Calculated properties

compound; space group; system; theory; remark; result; experimental value
Cu3InC; #221; -; hybrid DFT (HSE06); -; calculated energy band gap 0.00 eV; -
Mg3HfZr2Ni6; Immm; -; hybrid DFT (HSE06); -; calculated energy band gap 0.00 eV; -
SrLaPt2Ga2; #164; -; AM05; -; calculated energy band gap 0.00 eV; -
CaYZn; #107; -; DFT (r2SCAN); -; "mass per unit volume 3.808 g/cc; average distance from each atom to its closest neighbor 3.077 Å; cell parameter a 3.600 Å; c 13.08 Å; average Y-site bond length (4 nearest neighbors) 3.018 Å"; -
ordered Si0.5Ge0.5O2; #20; -; PET-OMAD-S (machine-learned potential); -; volume per atom 14.6 Å3/atom; -
ordered Cd0.2Zn0.8O; #139; -; MACE-MPA-0 (machine-learned potential); -; "Hill shear modulus 53.93 GPa; E_Hill 145.1 GPa; stiffness matrix element C11 227.4 GPa; stiffness matrix element C12 99.61 GPa; stiffness matrix element C13 131.8 GPa; stiffness matrix element C33 229.6 GPa"; -
K2BeGeTe4; #82; biaxially strained by +3% in the (001) plane; rSCAN; -; "total energy per atom referenced to zero strain 8.126 meV/atom; average of the two in-plane principal stresses (tension taken as positive) 1.276 GPa"; -
laitakarite (Bi4Se2S); -; -; DFT (LDA); without LO-TO splitting; highest phonon wavenumber at q = 0 (without LO–TO splitting) 212 cm-1; -
YSc2InN4; #119; biaxially strained by -2.4% in the (001) plane; hybrid DFT (HSE06); -; calculated minimum direct band gap 1.814 eV; -
β-molybdenum digermanide; -; shear strain of +3% between the [001] and [100] directions; MS-B86bl; -; "D(E) averaged from about 0.2 eV below to about 0.2 eV above E_F 0.186 states/eV per atom; avg. Fermi velocity v_F 4.105 10⁵ m/s; total energy per atom referenced to zero strain 7.749 meV/atom; shear stress τ 5.207 GPa"; -
Mg2SiO4 (magnesium orthosilicate); #164; biaxially strained by +2% in the (0001) plane; DFT (r2SCAN); -; "total energy per atom referenced to zero strain 6.058 meV/atom; average of the two in-plane principal stresses (tension taken as positive) 4.478 GPa"; -
VNi2Zn; P4/mmm; -; DFT (r2SCAN); -; lowest zone-centre optic mode frequency (negative when imaginary) 151.7 cm-1; -
In2PTe; #123; -; DFT (r2SCAN); doubtful: the cell and its end members may not have kept one structure; mixing energy relative to InTe and InP in the Fm-3m structure 120.4 meV/atom; -
Y2LuAlO; #123; -; DFT-PBEsol; -; compression modulus 92 GPa; -
SiC (silicon carbide); #24; biaxially strained by +0.5% in the (001) plane; DFT-PBEsol; -; lowest zone-centre optic mode frequency (negative when imaginary) 222.8 cm-1; -
In2Ga3P3S3; Pmm2; -; AM05; -; effective mass of electrons 0.15 m_e; -
CdAs2 (cadmium diarsenide); #98; -1.5% [110] uniaxial strain; hybrid DFT (HSE06); -; calculated energy band gap 0.84 eV; unstrained CdAs2 (tetragonal, I4122): band gap = 1.0 eV
Zn3Ga3Te2SeI3; P31m; on the lattice of Hg3Ga3Te2SeI3; rVV10; -; calculated minimum direct band gap 0.545 eV; -
layered lithium niobite; -; +2% biaxial strain in (10-10), no Poisson relaxation; SOGGA; without LO-TO splitting; highest phonon wavenumber at q = 0 (without LO–TO splitting) 687 cm-1; -
Cd2HgSe2Te; #8; -; Stillinger-Weber (force field); -; volume per atom 29.7 Å3/atom; -
TaAs (tantalum arsenide); #109; -; PET-OMat-S (machine-learned potential); -; volume per atom 17.6 Å3/atom; -
TiPS; #71; -; DFT-PBEsol; -; formation energy per atom -1.20 eV/atom; -
Sr2CdSe3; Immm; -; r2SCAN+D3(BJ); -; effective mass of electrons 0.21 m_e; -
Al4N2PAs; #111; -; PET-MAD-S 1.6 (machine-learned potential); -; volume per atom 15.2 Å3/atom; -
1T-TaS2; P-3m1; -; rVV10; -; lowest zone-centre optic mode frequency (negative when imaginary) 206.2 cm-1; -
MAX-phase Mo2GaC; -; -; rSCAN; doubtful: it includes the strain energy of another functional's geometry; formation energy per atom -0.20 eV/atom; -
YPtZnAl2; #107; -; DFT-PBEsol; -; "lowest zone-centre optic mode frequency (negative when imaginary) 87.35 cm-1; basal-plane resistivity due to electron-phonon scattering at room temperature 18.44 μΩ cm; c-axis electron-phonon resistivity at room temperature 24.24 μΩ cm; electron-phonon coupling parameter 0.493; electronic mean free path at room temperature 6.081 nm"; -
AuAg4Sn; #12; -; DFT (LDA); -; D(E) averaged from about 0.2 eV below to about 0.2 eV above E_F 0.281 states/eV per atom; -
Na3Sr3AsSb2; #189; P = 4.5 GPa; DFT (r2SCAN); without LO-TO splitting; highest phonon wavenumber at q = 0 (without LO–TO splitting) 232 cm-1; -
ZrCoNiSi2; #119; -; MS-PBEl; -; net magnetization 0.25 Bohr magnetons per atom; -
MgSn2S2Se; Immm; -; DFT-PBEsol; -; formation energy per atom -0.72 eV/atom; -
Hg2Zn3S4Se; #160; -; DFT (r2SCAN); without LO-TO splitting; highest phonon wavenumber at q = 0 (without LO–TO splitting) 335 cm-1; -